Formula & Space group & Case & Functional & Remark & Result \\
\hline
SiHCl2/IrSi(011) (b < a < c setting, Si-terminated) with 5.1 F/nm² preadsorbed & - & lateral cell area: 1.57 nm² & RPBE//rev-vdW-DF2 & the same calculation in rev-vdW-DF2 missed its lab check on clean surfaces; an adsorbed state may be short-lived & ΔE_ads relative to the clean surface (positive = weaker adsorption) 0.81 eV \\
gaseous W(CO)5(NMe3) & - & name: pentacarbonyl(trimethylamine)tungsten & ωB97M-V//ωB97X-D3(BJ) & - & energy change of the cation on relaxation from the neutral geometry -0.26 eV; energy of the relaxed anion relative to the anion at the neutral geometry -0.33 eV \\
hexagonal lanthanum oxide & P-3m1, No. 164 & Y–H defect pair (Y_La–H_i), charge +1, C1 symmetry, local vibrational mode: the 3rd highest of 3, a bend or wag of H across its bond to O & PBEsol at r²SCAN's lattice & - & harmonic vibrational frequency 732 cm-1 \\
HfSSe on HfSe2 with the S plane at the interface (S-Hf-Se upward), sliding from AbC AcB to AbC BaC stacking & - & bottom-up stacking notation, uppercase anions, strained into a commensurate 1×1 cell & HSE06-D3(BJ) on r²SCAN+rVV10 geometries & not checked against measurements & change in the electrostatic potential step (top vacuum minus bottom vacuum) -51.5 mV; switchable vertical polarization in 2D (half the absolute difference in areal dipole density between the two states) 0.228 pC/m \\
zinc-blende Si0.5Ge0.5 & - & P–F defect pair (P_Ge–F_i), an ordered alloy, charge 0, C3v symmetry, local vibrational mode: the highest of 5, mainly a stretch of Si-F & DFT-r2SCAN & - & harmonic vibrational frequency 485 cm-1; harmonic frequency calculated in the 64-atom host supercell with one k-point 493 cm-1; harmonic frequency with one ²⁸Si atom 1.76 Å from the defect's F replaced by ³⁰Si 481 cm-1 \\
Si–O bond cleavage in the low-k organosilicate cluster model Si(CH3)(OH)2–OSi(OH)3 by two HF molecules in aqueous solution & - & associative route in 1 M pre-associated etchant with 3 extra explicit solvent waters & PBE0-D3(BJ)/SMD//B3LYP-D4 & this method missed its lab check; in ωB97M-V/SMD it lies below a neighboring minimum, so is no barrier from that side & G(TS2) − ΣG(isolated reactants) for Si–O bond breaking with 2 H transfers at 25 °C 52.2 kJ/mol \\
H3O⁺-mediated Ge–Si bond hydrolysis in Ge(SiH3)2(OH)–SiH3 (SiGe cluster model) in aqueous solution & - & 3 extra explicit H2O, [etchant] = 1 M, direct route, no adduct & LC-ωPBE-D3(BJ)/SMD//B3LYP-D4 & this method missed its lab check; the change with temperature is unreliable; probably too high, as the hydronium must stay beside the bond; ωB97M-V's barriers for Ge and SiGe are far above those from measured etch rates & log10 of the per-bond transition state theory rate in s⁻¹ at 80 °C in 1 M etchant -16.9; log10 of the per-bond transition state theory rate in s⁻¹ at 160 °C in 1 M etchant -13.2 \\
HCl on Si-terminated tetragonal WSi2(112) with 12.1 preadsorbed F atoms per nm² & - & lateral cell area: 1.24 nm² & optB88-vdW//rev-vdW-DF2 & the same calculation in rev-vdW-DF2 missed its lab check on clean surfaces; the surface itself rearranges; the layer has a lower arrangement that the search missed; the search may have missed a lower arrangement of the layer; may include a further rebuilding of the surface & adsorption energy E_ads (negative = bound) -0.32 eV; ΔE_ads relative to the clean surface (positive = weaker adsorption) -0.02 eV \\
monoclinic gallium oxide & - & Li–N defect pair (LiGa–NO), charge +1, at a 3-fold site of O and a 4-fold site of Ga, C1 symmetry, local vibrational mode: the only one, mainly a stretch of O-N & DFT-r2SCAN & its lab check passed, but had no case like this & isotopic shift in harmonic frequency on replacing the defect's ¹⁴N with ¹⁵N -24.8 cm-1; ¹⁶O → ¹⁸O isotope shift of the harmonic frequency for an O atom 1.28 Å from the defect N atom -32.3 cm-1 \\
protolytic elimination of HCl from WCl6 + PH3 to form W(PH2)Cl5 in the gas phase & - & - & ωB97M-V//ωB97X-D3(BJ) & this method missed its lab check on activation energies & activation enthalpy at 298 K relative to the separated reactants on the singlet surface 114.4 kJ/mol \\
antiferrodistortive strontium titanate & - & Mg–H defect pair (Mg_Ti–H_i), charge -1, atom: O with 1 H at 0.98 Å, 1 Mg at 2.08 Å, 1 Ti at 2.08 Å and 4 Sr at 2.63 to 3.00 Å, 1.0 Å from the defect & PBEsol ΔSCF on r²SCAN geometries & such values missed their lab check & O 1s core-level shift relative to the same site in the perfect crystal 1.71 eV; O 1s XPS chemical shift vs. the mean of all oxygen sites in the defect-free crystal 1.72 eV \\
a shorted capacitor of polar (Pca21) Hf0.5Zr0.5O2 (001) between W(110) electrodes & - & 8 cation planes thick, ordered alloy, at +2% biaxial strain, bcc W strained to fit the film, abrupt single-domain model, polarization counted from cubic fluorite & PBEsol on r²SCAN+rVV10 geometries & the same calculation in HSE06 missed its lab check & Φn (P pointing toward the interface) 1.78 eV \\
monoclinic HfO2(-111) hydroxylated to 2.3 terminal OH/nm² and 2.3 bridging OH/nm² & - & reaction O-H* + O-InMe2* → (O)2InMe* + CH4 (later ligand exchange; following O-H* + InMe3 → O-InMe2* + CH4; the grafted In is bonded to one O and one OH of the surface), lateral cell size 1.31 nm² & r²SCAN+rVV10 & - & zero-point-energy contribution to the activation barrier -0.13 eV; ZPE correction to the reaction energy, to the separated products -0.04 eV \\
VSi2 & P6222 & free-standing 1.07 nm thick (10-11) film, 23 atomic layers, both faces Si-terminated and cut 0.60 Å above the next Si layer, 300 K, current along [1-210], by projection on atomic spheres & DFT-r2SCAN & magnetic here, unlike the bulk, perhaps spuriously; functionals differ widely on its moments & layer-resolved ballistic conductance fraction (layer 1 from the top, Si plane) 0.8 %; layer-resolved ballistic conductance fraction (layer 2 from the top, Si plane) 1.4 %; layer-resolved ballistic conductance fraction (layer 3 from the top, Si plane) 1.3 %; layer-resolved ballistic conductance fraction (layer 4 from the top, mixed V–Si plane) 9.3 %; layer-resolved ballistic conductance fraction (layer 5 from the top, V plane) 7.8 %; layer-resolved ballistic conductance fraction (layer 6 from the top, mixed V–Si plane) 9.6 % \\
Hf0.5Zr0.5O2 in the tetragonal P42/nmc structure with La replacing 6.25% of the cations and H replacing 3.12% of the anions & - & cell and ions relaxed to zero stress, single Hf15Zr15La2O62H2 SQS cell & r²SCAN+rVV10 & - & effective coordination number around La 7.7; mean bond distance of La to its bonded neighbours 2.399 angstrom; effective coordination number around Hf 6.3; mean bond distance of Hf to its bonded neighbours 2.125 angstrom; effective coordination number around Zr 6.8; mean bond distance of Zr to its bonded neighbours 2.155 angstrom \\
interstitial In near the a-Al2O3/a-InGaZn4O7 interface & - & 4.6 Å into the amorphous Al2O3 from interface 1, bonded to 5 O at charge +3, bonded to 1 Al + 3 O at charge +1 & TASK & one site in one model; includes a wider rearrangement of the stack; not converged with the cell's size; the same calculation in HSE06 missed its lab check & effective Hubbard correlation energy U of the defect at charge +2 -0.81 eV \\
adsorbed SiH3Br on Si–Ti-terminated C54-TiSi2(131) (lattice constants ordered a < b < c) & - & - & rev-vdW-DF2 & some starts fell apart, so it may be short-lived & adsorption zero-point energy difference, adsorbed minus free state -0.01 eV; net adsorbate charge (Bader partitioning of the electron density) -0.78 e; adsorption-induced work function change at a coverage of one adsorbate per 1.11 nm² 0.30 eV; upper end of the adsorbate's harmonic vibrational spectrum 2133 cm-1 \\
transition state of the gas-phase oxidative addition Rh(MeCp) + PH3 → RhH(MeCp)(PH2) & - & triplet pathway, step 2 of 2 & ωB97X-D3(BJ) & - & imag. freq. (abs. value) 167 cm-1; sum of Hirshfeld atomic charges Σq over the fragment from reactant 1 0.10 e; total spin population on the atoms of the first reactant 1.50 \\
W & Pm-3n & P trapped at a vacancy, the lowest of the inequivalent W sites, P next to 10 W, including the vacancy's formation, P taken from PH3 with release of H2 & RPBE on rescaled r²SCAN geometries & not checked against measurements & solution energy E_sol excluding zero-point energy 1.09 eV; solution energy including r2SCAN zero-point energy 0.90 eV \\
boron nitride & F-43m, No. 216 & antisite B on the N sublattice (BN), N↑ − N↓ equivalent to 0 μB at q = +2 and 1 μB at q = +1 & DFT-r2SCAN & the spin is unsure; one charge would lose its carrier to a band; this method missed its lab check & ε(+2/+1) − Ev -0.11 eV; Ec − ε(+2/+1) 5.11 eV \\
α-cristobalite SiO2(101) with 4.9 single silanols per nm² & - & reaction O-H* + SiMe(OMe)3 + MeNH2 → O-SiMe(OMe)2* + MeOH + MeNH2 (first ligand exchange), 1.63 nm² cell & r²SCAN+rVV10 & - & final-state Si–O bond length (new bond) 1.62 angstrom \\
initially bare Si(111), with adatoms and rest atoms (2×2), after adsorbing 3.9 Cl per nm² & - & removal of one surface atom as SiCl2(g), 1.53 nm² cell & RPBE//r²SCAN+rVV10 & not checked against measurements; an upper bound & E_removal (easiest site found, any ligands from the surface) 3.47 eV \\
amorphous In-Ga-Zn oxide (In:Ga:Zn = 1:3:6) & - & Ga atom (bonded to 4 O; 3.90 Å from the defect) at an O vacancy (charge 0; the missing O was bonded to 1 Ga and 3 Zn; nearest metals Zn at 1.5 Å, Ga at 2.2 Å, Zn at 2.4 Å, Zn at 2.6 Å and Ga at 3.1 Å) & LAK on r²SCAN geometries & such values missed their lab check; a learned potential made the glass; it may ionize in a larger cell & ⁷¹Ga quadrupole coupling constant (C_Q) 11.6 MHz \\
glassy Y2Si2O7 & - & one H2O molecule, at the minimum-energy site of one simulation cell, centre 2.55 Å from the closest atom of the guest-free glass, closest contact H···O = 1.66 Å & r²SCAN+rVV10 & not checked against measurements; a learned potential made the glass; for the intact gas, which may also react with the glass & binding energy of the dissolved species in the host (free gas as zero, negative if bound) -1.24 eV; ZPE correction to the solution energy 0.13 eV \\
Si3N4(0001) (β phase, NH2: 6.0 nm⁻², NH: 6.0 nm⁻²) & - & Zr atom (in a molecule with no bond to the surface; bonded to 4 N) of intact adsorbed Zr(NEtMe)4, coverage 0.67 × 10¹⁴ cm⁻² & PBEsol ΔSCF on r²SCAN+rVV10 geometries & not checked against measurements; less sure for a transition metal in a compound & core-level Zr 3d5/2 binding-energy shift (relative to Zr bonded to 4 N in gaseous Zr(NEtMe)4) -0.57 eV \\
InAlP2:O (space group P-4m2) with O substituting 6.25% of P, [O_P] = 1.4×10²¹ cm⁻³ & - & atomically ordered alloy, neutral dopants on a regular lattice, r2SCAN cell of the dopant-free crystal, SOC off & DFT-r2SCAN & not checked against measurements & doping-induced shift of the lowest sublevel of the split conduction band edge (majority spin) 0.116 eV; spectral weight carried by the lowest component of the split majority-spin conduction band edge 48 %; dopant-induced energy shift of the second-lowest level arising from conduction-band-edge splitting in the majority-spin channel 0.165 eV; spectral weight of the second-lowest level into which the conduction band edge splits, majority spin 27 % \\
extra Mn atom in porous OSG (SiCOH) with CH3:Si = 2:3 & - & 0 charge state, average over supercells & r²SCAN+rVV10 on r²SCAN geometries & not checked against measurements; the glass is a bond-switching model & migration barrier over 10 Å from the lowest-energy site 1.85 eV \\
reaction Ni(acac)2* → Ni(CH3C(O)CHC(CH2)O)(acac)* + H* on Ni/Si-terminated NiSi(111) precovered with 3.9 I per nm² & - & 1.54 nm² cell, acac: acetylacetonate & harmonic transition-state theory on RPBE//rev-vdW-DF2 & may be too fast, as any rise to the separated fragments isn't counted & log10(sr) at 300 °C, with sr the reactive sticking coefficient without blocking by the layer -35.1 \\
IrAl & Pm-3m & free-standing 5.08 nm thick (110) film, 24 atomic layers, 300 K, current along [1-10] & PBEsol on rescaled r²SCAN geometries & not checked against measurements & width-normalised ballistic conductance for a chemical potential shift of -0.2 eV 16.7 G₀/nm; width-normalised ballistic conductance for a chemical potential shift of -0.1 eV 17.4 G₀/nm; width-normalised ballistic conductance for a chemical potential shift of +0.1 eV 18.6 G₀/nm; width-normalised ballistic conductance for a chemical potential shift of +0.2 eV 22.9 G₀/nm \\
Ge dangling bond backed by two Si and one Ge near the interface of SiO2 on relaxed Si0.5Ge0.5(001) & - & 0.5 Å into the Si0.5Ge0.5 from interface 2, total charge 0, reaction: Ge• + HCl → Ge-Cl + H & DFT-HSE06 & one path at one site in one model; a route with other bond changes is lower; the released atom ends up bonded, not free; not checked against measurements & transition-state energy relative to the isolated neutral dangling bond and gas-phase HCl 1.44 eV \\
HfZrO4 & Pc & W on Hf's site next to interstitial H, net spin 2 μB at charge -1 and 1 μB at charge -2, in a metastable form at charge -2 & DD-r²SCAN & such values missed their lab check & E_opt (vertical), electron photoionization to the conduction band from charge -2 2.39 eV \\
trinickel aluminide & Pm-3m, No. 221 & V_Ni–S complex, vacancy creation plus S insertion beside 8 Ni and 4 Al, H2S dissociating to supply S and give off H2, removed Ni at the pure element's chemical potential & RPBE on rescaled r²SCAN geometries & not checked against measurements; run without spin, though r2SCAN would give the crystal moments & solution energy E_sol excluding zero-point energy 0.80 eV; solution energy including r2SCAN zero-point energy 0.70 eV \\